DFT results

- Pt5MgAs (P4/mmm, #123): r²SCAN lowest principal value of ρe-ph at 300 K from the r2SCAN functional 15.16 μΩ-cm, resistivity anisotropy ρ_max/ρ_min (r2SCAN) 1.03, ρph(77 K) from Ziman's formula with r2SCAN 2.96 μΩ-cm, temperature coefficient of the phonon-limited resistivity at 300 K in r2SCAN 0.35 % per K, Drude mean free time of electrons at 300 K from the r2SCAN functional 16.9 fs, intraband plasma energy at the r2SCAN level 4.34 eV
- ZnCsSb (P2_1/c, #14): r²SCAN E_form -0.47 eV/atom
- NiZrP8 (P-31c, #163): r²SCAN photon-energy span of the hyperbolic band 0.00 eV, C* 5, CIELAB L* 71, red–green coordinate a* -5, yellowness (b*) -2, flat-surface absorptance averaged over the solar spectrum 46 %
- MoK2O3F2 (Pna2_1, #33): r²SCAN crystal density 3.51 g/cm³, energy relative to the most stable decomposition products -9 meV atom⁻¹, cohesive energy 4.79 eV/atom